Calculated properties

Y6As2SbBi3 in C2/m, no. 12, under 3 GPa pressure by PET-MAD-S 1.6 (machine-learned potential) → volume 27 Å³/atom
Mo2O2ICl7 in P1, no. 1, under 0.5 GPa pressure by HSE (remark: doubtful) → hole mass (harmonic mean over directions) 2.571 m_e
CrHfCN in Fdd2, no. 43 by MACE-MPA-0 (machine-learned potential) → energy relative to the I-4m2 order -9.240 meV/atom
IrPt4Ag3 in P3m1 by r²SCAN (remark: doubtful: it includes the strain energy of another functional's geometry) → formation energy 0.1 eV/atom
Au2Al3 in P-3m1 by r²SCAN → lattice constant a 4.290 Å, lattice constant c 5.546 Å, density 8.921 g/cm³, mean distance to the nearest neighbour 2.580 Å
Nb3Mo3PbGe in R3 by PET-OMAD-S (machine-learned potential) → shear modulus (Hill average) 82.35 GPa, Young's modulus (Hill average) 215.3 GPa, elastic constant C11 292.9 GPa, elastic constant C12 129.2 GPa, elastic constant C13 138.2 GPa, elastic constant C33 281.7 GPa
Mo2SSeTe2 in P3m1, no. 156 by HSE → calculated smallest direct gap 0.466 eV
CdHgSTe in P3m1, no. 156, biaxially strained by +0.5% in the (11-20) plane by DFT-LDA (remark: without LO-TO splitting) → highest zone-center phonon 251 cm-1
MoMn3Pd12 in P4/mmm, no. 123 by SevenNet-0 (machine-learned potential) → shear modulus (Hill average) 41.41 GPa, Young's modulus (Hill average) 111.9 GPa, elastic constant C11 157.9 GPa, elastic constant C12 110.8 GPa, elastic constant C13 109.6 GPa, elastic constant C33 149.0 GPa
SnGe in P63mc, no. 186 by GGA-PBEsol → density of states within about 0.2 eV of the Fermi level 0.043 states/eV per atom
Mo4Zr in I4/m, no. 87 by SG4 → volume 16 Å³/atom
InGaAlSb3 in Cm by r²SCAN → formation energy -0.2 eV/atom